a-SiO2 terminated by OH at an areal density of 4.1 nm⁻², band of the O-H stretch of hydrogen-bonded OH bonded to Si (one mode per cell) at the reacting site after the step O-H* + O-HfI3* → (O)2HfI2* + HI (earlier: HfI4 binds at O-H and loses I as HI), 1.5 nm² cell by PBEsol (remark: one small patch, and a learned potential made the glass; the product may have lower forms) -> mean length of the stretching bonds 0.989 Å